trigonal GaAlN2 (space group P3m1, trigonal), germanium atom occupying a gallium lattice site (Ge_Ga) (site 2 of 3), 16.7% Ge | PBEsol | a-axis lattice constant 3.159 angstrom | c lattice constant 15.38 angstrom | average bond length at the dopant site (4 nearest neighbors) 1.971 angstrom | relative change in volume per atom 1.442 %
1T-hafnium(IV) selenide (space group P-3m1, trigonal), atomically thin sheet, 4 layers | PET-OMAD-S+D3(BJ) (machine-learned potential) | energy of cleavage 0.76 J m-2
HfSnSe4, atomically thin sheet | PET-MAD-S 1.6 (machine-learned potential) | highest phonon frequency at q = 0 for the cell used in the calculation 243.1 1/cm
monoclinic La4N3HF2 (space group Pm, monoclinic) | PBE (remark: doubtful: it includes the strain energy of another functional's geometry) | enthalpy of formation -2.20 eV atom⁻¹
orthorhombic InGaPAs (space group I212121, orthorhombic), cadmium atom occupying an indium lattice site (Cd_In), 12.5% Cd | r²SCAN | a-axis lattice constant 5.773 angstrom | b 5.776 angstrom | c lattice constant 11.54 angstrom | average bond length at the dopant site (4 nearest neighbors) 2.591 angstrom | relative change in volume per atom -0.177 %
rhombohedral Pt3NiAl4 (space group R3, rhombohedral), neutral hydrogen interstitial defect (H_i), 32-atom cell, from the pure elements | PBEsol | formation energy 0.52 eV
pseudobrookite-type dialuminium titanium pentaoxide | PBE0 | theoretical electronic band gap 5.52 eV
InBP2 (space group R3m), Hg substituting for In, 1 in 7 | PBE+D3(BJ) | density of states within about 0.4 eV of the Fermi energy 0.144 states/eV per atom